crystal, system, theory, remark, result
SiH adlayer on the Cu(111) surface, periodic surface cell of 0.9 square nanometres, optB88-vdW//rev-vdW-DF2, at best metastable in rev-vdW-DF2, "mean reaction energy per adsorbate for forming the adlayer from SiH4(g) and H2(g), at 14.4 nm⁻² 0.01 eV"
adsorbed CN on the Al/Co-terminated (110) surface of CoAl, periodic surface cell of 0.91 square nanometres, optB88-vdW//rev-vdW-DF2, not checked against measurements; the surface itself rearranges; at best metastable in rev-vdW-DF2, "mean energy of formation per adspecies at a surface density of 7.7 nm⁻², relative to CH4(g), NH3(g) and H2(g) 1.97 eV; mean energy of formation per adspecies at a surface density of 9.9 nm⁻², relative to CH4(g), NH3(g) and H2(g) 2.37 eV"
layer of adsorbed Cl atoms on Mo/Si-terminated tetragonal MoSi2(110), periodic surface cell of 1.25 square nanometres, optB88-vdW//rev-vdW-DF2, not checked against measurements, "mean formation energy per adsorbate at 0.8 per nm², against Cl2(g) -2.36 eV; mean formation energy per adsorbate at 3.2 per nm², against Cl2(g) -2.23 eV; mean formation energy per adsorbate at 5.6 per nm², against Cl2(g) -2.14 eV; mean formation energy per adsorbate at 7.2 per nm², against Cl2(g) -1.98 eV; mean formation energy per adsorbate at 8.8 per nm², against Cl2(g) -1.86 eV; mean formation energy per adsorbate at 9.6 per nm², against Cl2(g) -1.80 eV"
"SiCl(ads) on RuSi(110) (CsCl structure type), mixed Ru–Si termination", periodic surface cell of 0.97 square nanometres, r2SCAN+rVV10//rev-vdW-DF2, not checked against measurements; at best metastable in rev-vdW-DF2, "mean energy of formation per adspecies at a surface density of 8.2 nm⁻², relative to SiH4(g), HCl(g) and H2(g) -1.37 eV"
an adlayer of BH on Mo(111), 1.2 nm² cell, rev-vdW-DF2, -, "mean reaction energy per adsorbate for forming the adlayer from BH3(g) and H2(g), at 0.8 nm⁻² -1.81 eV; mean reaction energy per adsorbate for forming the adlayer from BH3(g) and H2(g), at 5.8 nm⁻² -2.27 eV; mean reaction energy per adsorbate for forming the adlayer from BH3(g) and H2(g), at 8.3 nm⁻² -2.23 eV; mean reaction energy per adsorbate for forming the adlayer from BH3(g) and H2(g), at 11.6 nm⁻² -2.18 eV; mean reaction energy per adsorbate for forming the adlayer from BH3(g) and H2(g), at 14.1 nm⁻² -2.01 eV; mean reaction energy per adsorbate for forming the adlayer from BH3(g) and H2(g), at 17.5 nm⁻² -1.88 eV"
Cl overlayer of adatoms on Si-terminated Mo5Si3(110), periodic surface cell of 1.01 square nanometres, rev-vdW-DF2, not checked against measurements; the surface itself rearranges, "mean formation energy per adsorbate at 14.9 per nm², against Cl2(g) -1.10 eV"
an adlayer of C2H5 on Al-terminated Al3Ti(110), 1.4 nm² cell, RPBE//rev-vdW-DF2, not checked against measurements, "mean reaction energy per adsorbate for forming the adlayer from CH4(g) and H2(g), at 0.7 nm⁻² 1.68 eV; mean reaction energy per adsorbate for forming the adlayer from CH4(g) and H2(g), at 2.9 nm⁻² 1.69 eV; mean reaction energy per adsorbate for forming the adlayer from CH4(g) and H2(g), at 4.3 nm⁻² 1.68 eV; mean reaction energy per adsorbate for forming the adlayer from CH4(g) and H2(g), at 5.0 nm⁻² 1.80 eV; mean reaction energy per adsorbate for forming the adlayer from CH4(g) and H2(g), at 5.7 nm⁻² 1.91 eV; mean reaction energy per adsorbate for forming the adlayer from CH4(g) and H2(g), at 6.4 nm⁻² 2.02 eV"
"SiH3 adsorbate layer on Si-terminated IrSi(011), indexed with b < a < c", periodic surface cell of 1.57 square nanometres, RPBE//rev-vdW-DF2, not checked against measurements, "mean reaction energy per adsorbate for forming the adlayer from SiH4(g) and H2(g), at 2.5 nm⁻² -0.87 eV; mean reaction energy per adsorbate for forming the adlayer from SiH4(g) and H2(g), at 3.8 nm⁻² -0.74 eV; mean reaction energy per adsorbate for forming the adlayer from SiH4(g) and H2(g), at 5.1 nm⁻² -0.65 eV; mean reaction energy per adsorbate for forming the adlayer from SiH4(g) and H2(g), at 7.6 nm⁻² -0.25 eV; mean reaction energy per adsorbate for forming the adlayer from SiH4(g) and H2(g), at 8.9 nm⁻² -0.04 eV; mean reaction energy per adsorbate for forming the adlayer from SiH4(g) and H2(g), at 10.2 nm⁻² 0.14 eV"
Co/Si-terminated CoSi2(110) with an adlayer of P atoms, periodic surface cell of 1.21 square nanometres, rev-vdW-DF2, not checked against measurements; lies above a mixture of thinner and denser layers in rev-vdW-DF2, "mean reaction energy per adsorbate for forming the adlayer from PH3(g) and H2(g), at 7.4 nm⁻² -0.84 eV"
Me-amd/Ru(10-15) adlayer system, "1.69 nm² cell, Me-amd: N,N'-dimethylacetamidinate", RPBE//rev-vdW-DF2, not checked against measurements, "mean energy of formation per adspecies at a surface density of 4.1 nm⁻², relative to CH4(g), NH3(g) and H2(g) 5.90 eV"
Sc-covered Al3Sc(111) surface with Al/Sc termination (atomic Sc adlayer), periodic surface cell of 1.16 square nanometres, r2SCAN+rVV10//rev-vdW-DF2, not checked against measurements; may include the slab's own magnetism, "E_f per adsorbate at 8.6 nm⁻² (average, referenced to bulk Sc) 0.00 eV; E_f per adsorbate at 10.3 nm⁻² (average, referenced to bulk Sc) -0.01 eV"
adsorbed CH2CHCH2 on the Ni/Si-terminated (111) surface of NiSi, periodic surface cell of 1.16 square nanometres, r2SCAN+rVV10//rev-vdW-DF2, not checked against measurements; the surface itself rearranges, "mean reaction energy per adsorbate for forming the adlayer from CH4(g) and H2(g), at 6.0 nm⁻² 2.88 eV; mean reaction energy per adsorbate for forming the adlayer from CH4(g) and H2(g), at 6.9 nm⁻² 3.13 eV"